DFT results

DFT (PBE) gives cubic Gd$_3$AlGe [#221] a magnetic moment of 4.3 Bohr magnetons per atom. DFT (r2SCAN) gives monoclinic Ir$_2$CoAl$_3$ [#12] (under uniaxial strain of -2.4% in the [010] direction) a magnetic moment of 0.1 Bohr magnetons per atom. DFT (PBE) predicts that cubic Mn$_3$Ir$_{20}$B$_6$ [#225] has a magnetic moment of 0.3 Bohr magnetons per atom. PBE+U gives trigonal K$_3$BiV$_2$O$_8$ [#164] a magnetic moment of 0.0 Bohr magnetons per atom.